Computed values

| crystal | space group | case | functional | remark | result |
|---|---|---|---|---|---|
| Sc2InGaN4 | P21/m | (010) slab, 4.7 Å thick layer | GGA-PBEsol | - | ⟨dNN⟩ 1.991 Å; slab thickness between the outermost nuclei 3.371 Å; minimum nearest-neighbour distance 1.829 Å |
| Zr6CoAlSb | P-62m | - | GGA-PBEsol | - | average volume per atom 20 Å^3/atom |
| RbBa2PCl2 | P-6m2 | (11-20) slab, 6.7 Å thick layer | PBE0@PBE | - | electron affinity (EA) 1.5 eV |
| InGaZnO4 | Imma | neutral indium on the gallium site (In_Ga), 28-atom supercell, referenced to the pure elements | r²SCAN | - | energy of formation 0.9 eV |
| MgZn5O6 | Cm | - | GGA-PBE | - | calculated maximum bandgap in the neighbourhood of the Fermi energy 1.058 eV; calculated energy of the lowest unoccupied state relative to the highest occupied state 1.058 eV |
| WNbS3Te | P3m1 | neutral vacancy on the sulfur sublattice (V_S) (site 2 of 3), 24-atom simulation cell | PBE+D3(BJ) | - | mean outward relaxation of the nearest neighbours around the defect -0.035 Å; largest displacement of a host atom 0.038 Å |
| perovskite CaRuO3 | - | - | GGA-PBEsol | - | density of states within about 0.4 eV of the Fermi energy 0.672 states/eV per atom; spin polarization near the Fermi level -11.95 %; maximum atom-resolved spin moment 0.632 Bohr magnetons |
| Hf4ZrCN4 | R3m | - | MACE-MPA-0 (machine-learned potential) | - | E_f -1.7 eV atom⁻¹ |
| TaNb7C2N2 | Pm | - | LDA | doubtful: it includes the strain energy of another functional's geometry | E_f -0.9 eV atom⁻¹ |
| TaWN2 | Pmm2 | neutral vacancy on the tantalum sublattice (V_Ta) (site 2 of 2), 24-atom supercell, referenced to the pure elements | MACE-MPA-0 (machine-learned potential) | - | energy of formation 1.4 eV |
| LaMnCoGe | R3m | - | PET-OMat-S (machine-learned potential) | - | ΔE_mix vs. R-3m LaCo2Ge and R-3m LaMn2Ge -27.11 meV per atom |
| ThPd | Pnma | substitutional platinum impurity at the palladium site (Pt_Pd), 1-in-16 replacement | r²SCAN | - | cell length a 7.321 Å; cell length b 4.568 Å; unit cell dimension c 5.845 Å; avg. dopant–NN distance (9 neighbors) 3.052 Å; relative change in volume per atom 0.037 % |